## Al4BAs3Sb2 (R3m)
DFT-LDA results
remark: doubtful: it includes the strain energy of another functional's geometry
ΔE_f: -0.02 eV/atom

## Cu2InAlS2Se2 (P1)
HSE06 hybrid DFT results
theoretical E_g^dir: 1.770 eV

## In3WTe2 (I4/mmm)
r2SCAN-L results
mean density of states in a window of roughly ±0.2 eV centred on E_F: 0.717 states/eV per atom

## α-YC2, ε_[110] = -2%, uniaxial
CHGNet 0.3.0 (machine-learned potential) results
ΔE vs. the undeformed cell: 2.594 meV atom⁻¹
uniaxial stress (tension positive): -3.316 GPa

## Hf5Ga2C3 (R-3m)
TASK results
mean density of states in a window of roughly ±0.2 eV centred on E_F: 0.200 states/eV per atom

## La3Hg2 (I4/mmm)
r2SCAN meta-GGA results
ΔE_f: -0.46 eV/atom

## 3R-MoS2, ε_[11-20] = -1.5%, uniaxial
rev-vdW-DF2 results
lattice parameter a: 3.168 Å
c-axis length: 18.51 Å
D_calc: 5.004 g/cm³
mean distance to the closest neighbouring atom: 2.402 Å
shortest Mo–neighbor distance in the first coordination shell: 2.402 Å
longest center-to-vertex distance in the Mo coordination polyhedron: 2.415 Å
observed: unstrained MoS2 (3R, R3m): density = 5.0098 g/cm³ (single crystal); unstrained MoS2 (molybdenite-3R, R3m): a = 3.16, c = 18.45 Å

## ZrV2GaN (Cmcm)
DFT (PBEsol) results
mean atomic volume: 13.2 Å^3/atom

## In4GaP4Sb (Imm2), at 3 GPa
N12-SX results
theoretical E_g^dir: 1.191 eV

## Ba2Cu3AgO4 (C2/m), ε_[010] = +1%, uniaxial
HSE06 hybrid DFT results
theoretical band gap: 2.81 eV

## PbCdSn2Se4 (C2/m), +1.5% (010) biaxial strain
HSE06 hybrid DFT results
mean atomic volume: 27.4 Å^3/atom

## LaSbO4 (I41/a)
r2SCAN+D3(BJ) results
total (electronic + ionic) dielectric constant: 18.6

## CaAlLaGa (F-43m)
PET-OMat-S (machine-learned potential) results
compression modulus: 42 GPa

## RbO2Cl (Cmcm), shear strain of +1.8% between the [001] and [100] directions
PBE0 results
theoretical band gap: 4.97 eV

## Na4TlI5 (Immm)
HSE06 hybrid DFT results
theoretical E_g^dir: 3.857 eV

## LaSc2InN (P4/mmm)
r2SCAN meta-GGA results
mean density of states in a window of roughly ±0.4 eV centred on E_F: 0.578 states/eV per atom
Γ-point frequency of the computational cell's topmost phonon branch: 439.2 cm⁻¹

## Ti2SeO (P-62m)
WC results
remark: doubtful: it includes the strain energy of another functional's geometry
mixing enthalpy with respect to P-6m2 TiO and P-6m2 TiSe: 467.7 meV atom⁻¹

## Sc3Ti3Ru2Al4 (I4/mmm)
mBEEF results
theoretical band gap: 0.00 eV

## CaMgTe2 (Cmcm)
r2SCAN meta-GGA results
lowest optical-branch frequency at the BZ center (negative for an imaginary mode): -64.96 cm⁻¹

## Pb5Se4Te (C2/m)
r2SCAN meta-GGA results
remark: doubtful
m_e*: 0.15 m_e

## Ta2Ni (Fmmm)
r2SCAN meta-GGA results
mean density of states in a window of roughly ±0.2 eV centred on E_F: 0.858 states/eV per atom
Fermi-surface average of v_F: 4.149 10⁵ m/s

## ScPt2Pb (Fm-3m)
DFT-LDA results
mean atomic volume: 18.0 Å^3/atom

## α-quartz SiO2 (P3221), external pressure of 4 GPa
AM05 results
theoretical band gap: 6.30 eV
observed: SiO2 (quartz, P3121) at ambient pressure: band gap = 9.0 eV (approximate)

## AgCu2AsS4 (I-42m)
DFT (PBEsol) results
remark: doubtful
lattice thermal conductivity κ_L along c at 300 K: 1.316 W m-1 K-1

## LiMgBi (P63mc)
HLE16 results
theoretical band gap: 0.44 eV
observed: LiMgBi (antifluorite type, F-43m): band gap = 0.4 eV

## 33R-SiC (R3m)
HSE06 hybrid DFT results
theoretical E_g^dir: 4.131 eV
observed: SiC (cubic, F-43m): smallest direct gap = 6.0 eV (300 K)

## CuAuSn (R-3m), with the lattice vectors of CuInSn
r2SCAN meta-GGA results
ρ_0 × λ (∥ c): 14.13 10⁻¹⁶ Ω m²

## Rb4GaBr5 (I4)
PET-OMat-S (machine-learned potential) results
compression modulus: 11 GPa

## Mg2C (Fm-3m)
DFT (PBEsol) results
remark: without LO-TO splitting
highest Γ-point phonon frequency: 405 cm⁻¹

## TiW4 (I4/m)
DFT (PBEsol) results
elastic constant C33: 471.5 GPa
elastic constant C44: 107.2 GPa
polycrystalline Poisson's ratio ν (Hill average): 0.312
speed of sound (longitudinal, polycrystalline): 5.070 km s⁻¹
transverse elastic wave velocity in the polycrystal: 2.649 km s⁻¹
θ_D from the mean sound velocity: 353.4 K

## InSeS (P21/c)
PET-OMat-S (machine-learned potential) results
compression modulus: 25 GPa

## GaSCl (R3m)
r2SCAN+D3(BJ) results
remark: doubtful: two programs disagree under rev-vdW-DF2
lattice thermal conductivity κ_L along c at 300 K: 1.569 W m-1 K-1